DFT results

With vdW-DF-C09, we obtain for ordered Ga<sub>0.6</sub>Al<sub>0.4</sub>Sb [Imm2] a directional harmonic mean hole mass ⟨1/m<sub>h</sub>*⟩⁻¹ of 0.087 m₀. Calculations on a sheet of PtTe2 with PBEsol yield a directional harmonic mean hole mass ⟨1/m<sub>h</sub>*⟩⁻¹ of 0.489 m₀.